| compound | symmetry | case | functional | remark | result |
|---|---|---|---|---|---|
| CoSi2 | Fm-3m | Na diffusion via vacancies, replacing silicon, with a silicon-site vacancy as its partner | r²SCAN | not checked against measurements; activation energies built on it missed their lab check | barrier to long-range 3D migration 2.88 eV; highest transition-state energy among the impurity hops, referenced to the ground-state impurity–vacancy complex 2.88 eV |
| W(CO)3 adsorbed on the W(110) surface | - | - | optB88-vdW//rev-vdW-DF2 | the same calculation in rev-vdW-DF2 missed its lab check | E_form using solid W and CH4, H2O and H2 gases as references 3.15 eV |
| amorphous InGaZnO4 of low density (4.75 g/cm³) | - | In atom (bonded to 5 O; 2.68 Å from the defect) at interstitial H (charge -1; as a hydroxyl; nearest metals Zn at 2.6 Å, In at 2.7 Å, Ga at 2.7 Å, Zn at 2.8 Å and Ga at 2.9 Å) | HSE06 on r2SCAN geometries | such values missed their lab check, which had only other elements; a learned potential made the glass; metals trap two of the electrons, and in HSE06 such forms are almost never as stable as charge +1; includes a lasting rearrangement of the glass | ¹¹⁵In C_Q 134 MHz |
| graphite(0001) surface | - | one impact of a neutral 5 eV Ar atom, θ_i = 60° from the normal, impact parameters b_1 = 1.80 Å and b_2 = 0.95 Å (both top-layer C), T_s = 0 K, at F_max on the projectile | RPBE on r2SCAN geometries | not checked against measurements; one trajectory, not a mean | potential energy referenced to the undisturbed surface and a distant projectile 1.04 eV |
| reaction TaOBr(g) → TaBr(g) + O(g) | - | - | CCSD(T)//ωB97X-D3(BJ) | not checked against measurements; a ground state's spin is unsure | bond dissociation energy at 0 K 7.94 eV |
| O-deficient Sn-doped monoclinic Hf0.5Zr0.5O2 (P21/c), 6.25% of cations replaced by Sn and 1.56% of O sites vacant without charge compensation | - | fully relaxed, single Hf15Zr15Sn2O63 SQS | HSE06 | not checked against measurements | calculated bandgap (counting any defect levels) 3.54 eV |
| the reaction Al(CH3)* → Al* + CH3* on Ru(0001) | - | - | rev-vdW-DF2 | this method missed its lab check | activation energy (E_a) relative to the adsorbed reactant state 0.79 eV |
| reactant complex for gas-phase abstraction from AlF3 by SiH3 to give AlF2 and SiH3F | - | doublet spin state | r2SCAN-D4//ωB97X-D3(BJ) | not checked against measurements | ΔH(298 K) relative to separated reactants -44.4 kJ/mol |
| thermal ALD of Al3Sc on Al/Sc-terminated Al3Sc(111) from Sc(MeCp)3, then Al(C2H5)3 | - | doses: 10 Pa for 2 s then 100 Pa for 10 s, with 5 s purges | a mean-field microkinetic model on optB88-vdW//rev-vdW-DF2 (worse than guessing on published processes) | this model missed its lab check; growth from the precursor alone may be false; the precursor already loosens a ligand as it lands; the model has no sink for the precursor's carbon, so any that stays limits growth; the cycles deposit an excess of the co-reactant's metal, with solid C favoured; the co-reactant alone keeps depositing its own metal; the precursor alone deposits more if its residues can form a compound | net Al growth per cycle at 400 °C 7.5 atoms/nm²; net Sc growth per cycle at 400 °C 0.00 atoms/nm² |
| methyl-terminated OSG (SiCOH) with Me/Si ≈ 0.67 (Si27C18O45H54 cell) | - | one triplet O2 molecule, most stable site in a single supercell, center 2.67 Å from the nearest unperturbed host atom, shortest guest–host distance d(O–H) = 2.61 Å | rev-vdW-DF2 on r2SCAN+rVV10 geometries | not checked against measurements; the glass is a bond-switching model; the search can miss sites where the gas takes an electron or reacts | incorporation energy E_inc (free-gas reference, negative means bound) -0.23 eV |
| initially bare amorphous HfO2, after adsorbing 5.0 HBr per nm² | - | 1.20 nm² cell | r2SCAN+rVV10 | a rebuilt layer, which a real surface needn't reach; from a provisional projection; one patch of a glass that a learned potential made | mean O–Hf back-bond ICOHP on the unmodified surface (bonds that stay intact, surface O later lifted and bonded to 1 added H) -5.12 eV; mean ICOHP per surviving O–Hf back bond on the modified surface (lifted surface O bonded to 1 of the added H atoms) -4.52 eV |
| gaseous SiF2Cl | - | name: chlorodifluorosilyl radical | CCSD(T)//ωB97X-D3(BJ) | - | AIE 8.52 eV; EA_ad 2.63 eV |
| Si-I | - | Ir(Si) defect, in the q = +1 charge state | PBEsol | from a small supercell, whose images affect the defect strongly | iridium–silicon distance for the 4 closest silicon neighbors 2.32 Å; Ir–Si stretching force constant for the 4 nearest Si neighbors 10.3 eV/Å² |
| an isolated pair of neutral Y and In atoms | - | lowest electronic state found, spin-unrestricted | scalar-relativistic MP2 | unlike r2SCAN's | net number of unpaired electrons at 1.8 Å 0.00; net number of unpaired electrons at 2 Å 0.00 |
| methylated a-SiO2 slab modeling SiOCH, bearing 2.8 Si-CH3 groups and 1.4 OH groups per nm² | - | reaction O-H* + SiPh(OMe)3 → O-SiPh(OMe)2* + MeOH (SiPh(OMe)3 = trimethoxy(phenyl)silane), 1.45 nm² supercell, gas pressure 10 Pa | transition-state theory on ωB97M-V//r2SCAN+rVV10 | r2SCAN+rVV10 missed its lab check on sticking probabilities; one patch of a glass that a learned potential made; the slab may have a lower form | log10(net TOF / s⁻¹) at 150 °C, without competing reactions -6.4; log10(net TOF / s⁻¹) at 250 °C, without competing reactions -6.1; log10(net TOF / s⁻¹) at 350 °C, without competing reactions -5.8; log10(net TOF / s⁻¹) at 450 °C, without competing reactions -5.5 |
| Rh self-diffusion along the Σ3 (111)[1-10] symmetric tilt grain boundary in fcc Rh | - | - | r²SCAN | this method missed its lab check | V_Rh formation energy 1.62 eV; formation energy of the Rh self-interstitial atom (SIA) 6.41 eV |